Computed values

According to PBEsol, neutral Co_Mo in TiVMoCo (F-43m, #216) (calculated in a cell of 32 atoms) has a density of states within about 0.4 eV of the Fermi level of 0.900 states/eV per atom, a spin polarisation near the Fermi level of 12.29 %, a net spin moment of the cell of 2.927 μB and a largest spin moment on one atom of 1.103 μB. According to r2SCAN-L, neutral V_Mn in Ta2Mn (I4/mmm, #139) (calculated in a cell of 27 atoms) has a density of states within about 0.4 eV of the Fermi level of 0.493 states/eV per atom. According to optB88-vdW, Hf6TiN7 (I4/mmm, #139) has a density of states within about 0.4 eV of the Fermi level of 0.342 states/eV per atom. At the HSE06 level, Y2Pd3Pt3Si (P1, #1) shows a density of states within about 0.4 eV of the Fermi level of 0.238 states/eV per atom. According to HSE06, neutral V_Y in YCuIn5 (P4/mmm, #123) (calculated in a cell of 28 atoms) has a density of states within about 0.4 eV of the Fermi level of 0.402 states/eV per atom. At the r2SCAN level, Ni6GeTe2 (I4mm) shows a density of states within about 0.4 eV of the Fermi level of 0.651 states/eV per atom. At the BLYP level, As_O (site 2 of 2) in paramelaconite (Cu4O3) (doped with 16.7% arsenic) shows a density of states within about 0.4 eV of the Fermi level of 0.411 states/eV per atom, a net spin moment of the cell of 0.000 μB and a largest spin moment on one atom of 0.000 μB. According to rVV10, As_S (site 3 of 4) in W2MoVS8 (Imm2, #44) (site fraction 1/16) has a density of states within about 0.4 eV of the Fermi level of 0.476 states/eV per atom. At the r2SCAN level, Ca_Sr in SrPtAs (I41md, #109) (site fraction 1/10) shows a density of states within about 0.4 eV of the Fermi level of 0.388 states/eV per atom. At the PBEsol level, W_Nb in Ti2NbAl3 (P-3m1, #164) (site fraction 1/6) shows a density of states within about 0.4 eV of the Fermi level of 0.642 states/eV per atom. At the r2SCAN-L level, In_Si in Ti4AuSiN2 (P-6m2, #187) (site fraction 1/4) shows a density of states within about 0.4 eV of the Fermi level of 0.501 states/eV per atom. At the HSE12 level, Bi_Sn (site 1 of 5) in ordered Sn0.3125Ge0.6875 (Cm, #8) (site fraction 1/15) (remark: doubtful) shows a density of states within about 0.4 eV of the Fermi level of 0.106 states/eV per atom. According to HSE06, neutral O_i in NaIn3 (Pm-3m, #221) (calculated in a cell of 32 atoms) has a density of states within about 0.4 eV of the Fermi level of 0.346 states/eV per atom. At the LDA level, Al_Zn (4-fold site) in Sr3Cu3Zn8 (Immm, #71) (doped with 12.5% aluminum) shows a density of states within about 0.4 eV of the Fermi level of 0.430 states/eV per atom. At the r2SCAN level, Si substituting for Ge in Hf3Ge (P1) (1 in 8) shows a density of states within about 0.4 eV of the Fermi level of 0.792 states/eV per atom. According to HSE06, neutral V_Al in Pd3Al (P4/mbm, #127) (calculated in a cell of 32 atoms) has a density of states within about 0.4 eV of the Fermi level of 0.420 states/eV per atom. According to HSE12, Mg2Sn5 (P4/mbm, #127) (remark: doubtful) has a density of states within about 0.4 eV of the Fermi level of 0.384 states/eV per atom. At the PBEsol level, Pd2CuSn (P4/mmm, #123) shows a density of states within about 0.4 eV of the Fermi level of 0.408 states/eV per atom. According to TM, Ta substituting for Y in YIr2 (P63/mmc) (25% Ta) has a density of states within about 0.4 eV of the Fermi level of 0.697 states/eV per atom. According to PBEsol, Ga6Al2N7P (P3m1, #156) has a density of states within about 0.4 eV of the Fermi level of 0.055 states/eV per atom. At the LDA level, Ga substituting for Si in ZrNi2Si2 (I4/mmm) (25% Ga) shows a density of states within about 0.4 eV of the Fermi level of 0.679 states/eV per atom. According to WC, neutral V_In (next to 6 In, 1 Ni and 7 Rh) in Rh5NiIn6 (P2/m, #10) (calculated in a cell of 24 atoms) has a density of states within about 0.4 eV of the Fermi level of 0.422 states/eV per atom. At the HSE06 level, neutral V_La in LaRhGa5 (P4/mmm, #123) (calculated in a cell of 28 atoms) shows a density of states within about 0.4 eV of the Fermi level of 0.309 states/eV per atom. According to MGGAC, Ta_Nb in L10 NbIr (site fraction 1/16) has a density of states within about 0.4 eV of the Fermi level of 0.800 states/eV per atom.